Simulation summary

chalcopyrite zinc germanium arsenide in I$\bar{4}$2d, geometry: r2SCAN by evGW0 => calculated E$_g$^dir 1.11 eV; vs experimental value: band gap 1.15 eV (chalcopyrite, at Γ)
ilmenite magnesium metatitanate, geometry: r2SCAN by r2SCANh => calculated E$_g$^dir 4.99 eV; vs experimental value: band gap 3.7 eV (298 K)
orthorhombic GeS2 in Fdd2 by r2SCAN+rVV10 => calculated E$_g$^dir 2.83 eV
scheelite-type strontium molybdate in I4$_1$/a by BEEF-vdW => calculated E$_g$^dir 3.73 eV